{"compound": "Ba6NiCu", "space_group": "P-31c", "method": "r²SCAN", "formation energy [eV per atom]": 0.04}
{"compound": "yttrium scandium silver silicide YSc2Ag4Si4", "space_group": "Immm", "method": "r²SCAN", "formation energy [eV per atom]": -0.47}
{"compound": "HfNbSi2P2", "space_group": "P4mm", "method": "r²SCAN", "formation energy [eV per atom]": -0.77}
{"compound": "rubidium copper chloride RbCuCl3", "space_group": "C2/c", "method": "r²SCAN+U+rVV10", "formation energy [eV per atom]": -1.39}
{"compound": "C4H16Cl4CuN2O2", "space_group": "C2/c", "method": "r²SCAN+rVV10", "formation energy [eV per atom]": -0.56}
{"compound": "Nb-Ni-Ga compound NbNi12Ga3", "space_group": "P4/mmm", "method": "r²SCAN", "formation energy [eV per atom]": -0.29}
{"compound": "KBC4O8", "space_group": "Cmcm", "method": "r²SCAN", "formation energy [eV per atom]": -1.54}
{"compound": "Y5NS4", "space_group": "I4/mmm", "method": "r²SCAN", "formation energy [eV per atom]": -2.14}
{"compound": "Pd-Au-Bi compound Pd6AuBi", "space_group": "P4/mmm", "method": "r²SCAN", "formation energy [eV per atom]": -0.17}
{"compound": "Ba-Ag-Zn compound Ba3AgZn3", "space_group": "C2/m", "method": "r²SCAN", "formation energy [eV per atom]": -0.19}
{"compound": "lanthanum platinum copper arsenide La2Pt3CuAs4", "space_group": "P-4m2", "method": "r²SCAN", "formation energy [eV per atom]": -0.98}
{"compound": "Y2Ni3PtGa4", "space_group": "P-4m2", "method": "r²SCAN", "formation energy [eV per atom]": -0.72}